## ordered Sn0.75Ge0.25S2 (P1)
PBEsol+D3(BJ) results
remark: doubtful: it relaxed to a cell whose proportions differ from the given one's by over 8%
cell volume per atom: 24 Å³ per atom

## Pd2CaAsP3 (Imm2), (001) in-plane biaxial strain of -1.2%
PET-OMat-S (machine-learned potential) results
cell volume per atom: 20 Å³ per atom